Computed values

alpha-GaN, P-for-N substitution complexed with a B-for-Ga substitution ($\mathrm{P_{N}}$–$\mathrm{B_{Ga}}$), charge state +1, total spin 1/2, point group approx. Cs by PBEsol on HSE06 geometries (remark: this charge is never the stable one) => N↑ − N↓ summed over all B atoms 0.04 electrons, N↑ − N↓ summed over all Ga atoms 0.06 electrons, N↑ − N↓ summed over all N atoms 0.64 electrons, N↑ − N↓ summed over all P atoms 0.25 electrons
h-BN (P63/mmc), Be on B's site next to Si on B's site, at the measured lattice, charge +1, spin 1/2, about C1 symmetry by PBEsol on HSE06 geometries => N↑ − N↓ summed over all B atoms -0.01 electrons, N↑ − N↓ summed over all Be atoms 0.00 electrons, N↑ − N↓ summed over all N atoms 1.01 electrons, N↑ − N↓ summed over all Si atoms 0.00 electrons
hafnon (HfSiO$_4$), F-for-O substitution complexed with a B-for-Si substitution ($\mathrm{F_{O}}$–$\mathrm{B_{Si}}$), charge state +1, total spin 1/2, point group approx. Cs by r2SCAN on HSE06 geometries => N↑ − N↓ summed over all B atoms -0.02 electrons, N↑ − N↓ summed over all F atoms 0.00 electrons, N↑ − N↓ summed over all Hf atoms -0.02 electrons, N↑ − N↓ summed over all O atoms 1.04 electrons, N↑ − N↓ summed over all Si atoms 0.00 electrons
alpha-quartz SiO$_2$ (P3$_2$21, trigonal), Hf-for-Si substitution complexed with a B-for-Si substitution ($\mathrm{Hf_{Si}}$–$\mathrm{B_{Si}}$), defect charge 0, electron spin 1/2, point symmetry ~C1 by r2SCAN on HSE06 geometries => N↑ − N↓ summed over all B atoms -0.01 electrons, N↑ − N↓ summed over all Hf atoms 0.00 electrons, N↑ − N↓ summed over all O atoms 1.01 electrons, N↑ − N↓ summed over all Si atoms 0.00 electrons